DFT results

We ran optB88-vdW//rev-vdW-DF2 on the reaction N<sub>2</sub>O* → NO* + N* on Ru(0001) precovered with 1.3 DMPD per nm² (1.59 nm² cell, dmpd: 2,4-dimethylpentadienyl) (remark: the same calculation in rev-vdW-DF2 missed its lab check on clean surfaces' barriers; the clean surface's value is doubtful; the clean surface's cell may differ in width) and found that its coverage-induced shift of the transition-state energy from its clean-surface value, both relative to the gas phase is -0.18 eV.

When the reaction IrCp(CO)2* → Ir(cyclo[CCHCHCHCH])(CO)2* + H* on Ir(111) precovered with 7.4 O per nm² (1.61 nm² cell) is calculated with r2SCAN+rVV10//rev-vdW-DF2 (remark: the same calculation in rev-vdW-DF2 missed its lab check on clean surfaces' barriers; the barrier may be far too high, as the path may not begin at the reactant's lowest pose; it binds differently on the clean surface), the coverage-induced shift of the transition-state energy from its clean-surface value, both relative to the gas phase is 2.13 eV.

When the reaction Rh(EtCp)(cod)* → Rh(cod)* + (EtCp)* on Rh(211) precovered with 7.3 CO per nm² (1.78 nm² cell, cod: 1,5-cyclooctadiene) is calculated with r2SCAN+rVV10//rev-vdW-DF2 (remark: the same calculation in rev-vdW-DF2 missed its lab check on clean surfaces' barriers; the clean surface was searched harder than the layer; the slab's lower magnetic state isn't used), the coverage-induced shift of the transition-state energy from its clean-surface value, both relative to the gas phase is 1.39 eV.

We ran RPBE//rev-vdW-DF2 on the reaction Mo(PhMe)2* → Mo(cyclo[C(CH2)CHCHCHCHCH])(PhMe)* + H* on Mo(110) precovered with 9.1 H per nm² (1.75 nm² of surface per periodic cell) and found that its coverage-induced shift of the transition-state energy from its clean-surface value, both relative to the gas phase is 0.26 eV.